Calculated properties

Compound	Space group	System	Theory	Mean outward NN displacement Δr around the defect [Å]	Maximum host-atom displacement Δr_max [Å]
double perovskite Cs2AgInBr6	-	neutral indium vacancy, supercell of 40 atoms	r2SCAN meta-GGA	0.289	0.289
LiRhAl2	I4/mmm	neutral Al-on-Li antisite, under +2% of biaxial strain in the (001) plane, 32-atom cell	DFT (PBEsol)	0.021	0.106
NbWTe4	P-6m2	neutral W-on-Nb antisite, 24-atom cell	rev-vdW-DF2	-0.054	0.129
rhombohedral Sn4S7Se	#160	neutral sulfur vacancy (site 3 of 3), supercell of 24 atoms	DFT (PBE)	0.067	0.607
trigonal AlBN2	#156	neutral boron-on-aluminum antisite defect, supercell of 36 atoms	DFT (PBEsol)	-0.195	0.199
tetragonal RbZn4As3	#123	neutral arsenic vacancy (4-fold site), supercell of 32 atoms	DFT (PBEsol)	-0.194	0.198
trigonal MgZn3S4	#156	neutral zinc vacancy (site 1 of 3), supercell of 32 atoms	DFT (PBEsol)	-0.013	0.055
ScGaN2	R-3m	neutral N vacancy, 28-atom cell	DFT (PBEsol)	0.046	0.059
tetragonal GeSiS4	#82	neutral silicon-on-sulfur antisite defect, supercell of 30 atoms	DFT (PBE)	-0.141	0.786
rhombohedral Al2O3	#148	neutral aluminum vacancy (site 2 of 3), supercell of 40 atoms	r2SCAN meta-GGA	0.112	0.316
GaAl3O6	R3	neutral Al vacancy (site 2 of 3), 40-atom cell	DFT (PBEsol)	0.177	0.229
orthorhombic ZrTiO4	#26	neutral oxygen vacancy (next to 1 Ti and 2 Zr), supercell of 24 atoms	DFT (PBEsol)	-0.037	0.500